adsorbate-free NiO(100), etch step *OH + *OH → *O + H2O(g) (H2O forming from OH and a neighbouring OH; once the site has reacted with 2 HCl), cell area 1.38 nm² by RPBE//r²SCAN+rVV10 (remark: not checked against measurements; no Hubbard U) → ΔE$_{des}$ of the gaseous product -0.37 eV
a-InGaZnO$_4$ at a low density of 5.24 g/cm³, In atom (bonded to 4 O; to 5 O without the defect; 3.97 Å from the defect) at interstitial H (charge -1; as H on metal; nearest metals In at 1.7 Å, Ga at 2.7 Å, Zn at 3.0 Å, Zn at 3.3 Å and Ga at 3.5 Å) by HSE06 on r²SCAN geometries (remark: such values missed their lab check, which had only other elements; a learned potential made the glass; usually not the lowest form at this charge) → quadrupole coupling constant C_Q of ¹¹⁵In -169 MHz
bare Mo(110), Mo(C6H6)2 adsorbed on a full inhibitor layer of butanethiol (bound by BuSH → C4H9S* + ½ H2; 5.9 per nm²), less one molecule per cell,, 1.54 nm² cell by transition-state theory on r²SCAN+rVV10 (remark: not checked against measurements; a structure isn't fully relaxed; with estimated vibrations) → activation energy for molecular desorption from the Arrhenius equation at 250 °C 0.43 eV, log10 A (s⁻¹), molecular desorption, 250 °C 16.4, log10 of the first-order rate constant for molecular desorption in s⁻¹ at 150 °C 11.3, log10 of the first-order rate constant for molecular desorption in s⁻¹ at 250 °C 12.3, log10 of the first-order rate constant for molecular desorption in s⁻¹ at 350 °C 13.0
OH-terminated amorphous SiO$_2$ (4.1 OH nm⁻²), reaction O-[C5H13O2Si]* + HfCp2Me2 → O-Hf(C5H5)2Me* + [C5H13O2Si]Me (HfCp2Me2 = bis(cyclopentadienyl)dimethylhafnium) at a full inhibitor layer of trimethoxy(propyl)silane (bound by Si(nPr)(OMe)3 + H* → SiC5H13O2* + CH4O; 2.8 per nm²), supercell area of 1.45 nm² by r²SCAN+rVV10 (remark: not checked against measurements; from a constrained structure, not a true saddle; one patch of a glass that a learned potential made; the slab has a lower form) → transition-state energy relative to the separated reactants 2.60 eV, activation barrier from the adsorbed state 3.20 eV
Si(100)-(2×1), with one OH and one H on each dimer, and every OH on the same side of the row, Ta atom (bonded to 5 N, and to O of the surface) of intact adsorbed Ta(NMe2)5, coverage 0.85 per nm² by r²SCAN on r²SCAN+rVV10 geometries → Bader atomic charge q(Ta) in the electronic ground state 2.61 e, final-state partial charge on Ta from Bader analysis, including the charge of the core hole 2.32 e, Bader electron gain ΔN of the adsorbate in response to core ionization (overestimates the transferred charge) 0.13
the gas-phase dissociative electron attachment e⁻ + SbCl2(SMe) → SbCl(SMe)⁻ + Cl by r²SCAN-D4//ωB97X-D3(BJ) (remark: not checked against measurements) → thermochemical threshold E$_{th}$(0 K) 1.62 eV
amorphous mixed oxide of indium, gallium and zinc in the atomic proportions 10:1:1, In atom (bonded to 6 O; 3.40 Å from the defect) at interstitial H (charge -1; as H on metal; nearest metals In at 1.8 Å, In at 2.1 Å, In at 2.9 Å, In at 2.9 Å and In at 3.2 Å) by r²SCAN (remark: such values missed their lab check, which had only other elements; a learned potential made the glass; usually not the lowest form at this charge) → quadrupole coupling constant C_Q of ¹¹⁵In 162 MHz, quadrupole asymmetry parameter η 0.89
dissociation of adsorbed cyclo[CH(O)CH$_2$CHCHCHCH$_2$CH$_2$CH] into cyclo[CH(O)CH$_2$CHCHCHCHCH$_2$CH]* and H* on Cu(111) by harmonic transition-state theory on r²SCAN+rVV10//rev-vdW-DF2 (remark: the same calculation in rev-vdW-DF2 missed its lab check on barriers) → lg(k$_{fwd}$/s⁻¹) at 200 °C 7.3, lg(k$_{fwd}$/s⁻¹) at 300 °C 8.4, lg(k$_{fwd}$/s⁻¹) at 400 °C 9.1, log10 of the reverse rate constant in s⁻¹ at 300 °C, per site at unit coverages 7.5
the hcp Re(0001) / bcc Mo(110) junction, listed from the bottom up, matched at 15:14 surface cells, strained by up to 0.7%, each crystal's close-packed rows turned from the last one's by 11° by r²SCAN (remark: an idealized interface) → Bader charge per area on the lower Re (positive = electron loss) -2.3 e/nm², net Bader charge per unit area of the upper Mo 2.3 e/nm²
tetragonal SrTiO3 (I4/mcm), vacancy of O next to a vacancy of Ti, charge -1, spin 1/2, on the O site with 4 Sr and 2 Ti at a mean 2.49 Å, about C1 symmetry, nucleus: O with 2 Ti at 1.88 to 2.08 Å and 2 Sr at 2.74 to 2.75 Å, 2.32 Å from the atom with the most spin by PBEsol on HSE06 geometries (remark: this charge is never the stable one; some of the distortion may be the host's own) → isotropic ¹⁷O hyperfine constant A$_{iso}$ -31.2 MHz, ¹⁷O anisotropic HFCC A$_{aniso}$ (A∥ = A$_{iso}$ + 2A_aniso) -45.0 MHz, oxygen-17 quadrupole coupling constant (QCC) -3.93 MHz, spin density integrated over the atom's Voronoi cell 0.291 electrons
hexagonal MoTe$_2$, Y$_\text{Mo}$ center by r²SCAN+rVV10 → Y–Te nearest-neighbour bond length for charge 0 2.91 Å, Y off-site displacement, q = 0 0.03 Å, Y–Te nearest-neighbour bond length for charge -2 2.91 Å, Y off-site displacement, q = -2 0.06 Å, Y–Te nearest-neighbour bond length for charge -3 2.90 Å, Y off-site displacement, q = -3 0.01 Å
a-In$_2$O$_3$, H atom (neighbours In at 1.81 Å (which has 5 O), In at 2.14 Å (5 O); nearest O at 2.76 and 2.82 Å) at an O vacancy holding one H (charge +1; as H on metal; the missing O was bonded to 3 In; nearest metals In at 1.9 Å, In at 2.3 Å, In at 2.4 Å, In at 3.4 Å and In at 4.0 Å) by LAK on r²SCAN geometries (remark: such values missed their lab check, which had only other elements; a learned potential made the glass) → ²H QCC (C_Q) 0.048 MHz, quadrupole asymmetry parameter η 0.44